When N on O's site in amorphous InGaZnO4 (cooled at 3 K/ps) (at an O site originally bonded to Zn at 1.99 Å, In at 2.03 Å, In at 2.05 Å) is calculated with HSE06 hybrid DFT (remark: a learned potential made the glass; not checked against measurements, and a related check on crystals missed; the RPA puts such levels lower in energy; one site in one model), the transition level below conduction band (+1/-1) is 0.98 eV.